Computed values

GaIn3Sb4 at −1.2% strain by VASP (mBJ) -> radiative coefficient B 0.299 10⁻¹⁰ cm³/s, log10 of the direct electron Auger coefficient Cn -26.03 cm⁶/s, height of the lowest X or L valley 0.265 eV
Ga<sub>2</sub>In<sub>2</sub>AsSb<sub>3</sub> (strain: −2%) by VASP (mBJ) -> radiative coefficient B 0.326 10⁻¹⁰ cm³/s, log10 of the direct hole Auger coefficient Cp -26.03 cm⁶/s, height of the lowest X or L valley 0.00141 eV
AlIn3Sb4 at +1% strain by VASP (mBJ) -> radiative coefficient B 0.569 10⁻¹⁰ cm³/s, log10 of the direct hole Auger coefficient Cp -29.09 cm⁶/s, height of the lowest X or L valley 0.349 eV
Ga4AsSb3 by VASP (HSE06, coarse mesh) -> radiative coefficient B 0.783 10⁻¹⁰ cm³/s, log10 of the direct electron Auger coefficient Cn -29.92 cm⁶/s, height of the lowest X or L valley -0.220 eV
InSb by VASP (HSE06, coarse mesh) -> radiative coefficient B 0.361 10⁻¹⁰ cm³/s, log10 of the direct hole Auger coefficient Cp -26.22 cm⁶/s, height of the lowest X or L valley 0.697 eV
AlGaIn2Sb4 at a strain of −2% by VASP (HSE06, coarse mesh) -> radiative coefficient B 1.93 10⁻¹⁰ cm³/s, log10 of the direct hole Auger coefficient Cp -29.90 cm⁶/s, height of the lowest X or L valley -0.0907 eV
In<sub>4</sub>As<sub>3</sub>Sb (strain: −1%) by VASP (HSE06, coarse mesh) -> radiative coefficient B 0.183 10⁻¹⁰ cm³/s, log10 of the direct hole Auger coefficient Cp -25.92 cm⁶/s, height of the lowest X or L valley 0.935 eV